We ran r2SCAN ΔSCF on r2SCAN+rVV10 geometries on a surface F atom (bonded to 2 Hf; 3.0 Å below the adsorbate-free surface's top heavy atom) beside intact adsorbed ZrCp(NMe2)3 on fluorinated monoclinic HfO2(-111) surface (18.3 F/nm²) (coverage 0.76 per nm²) (remark: its lab check passed, but had no case like this; the surface is metastable, as it has a lower form; partly dissociated, with a bond stretched by over 18%; a bond of the surface opens) and found that its F 1s core ionization energy (relative to the vacuum level of the surface with no adsorbate, calibrated using one experimental peak) is 693.33 eV.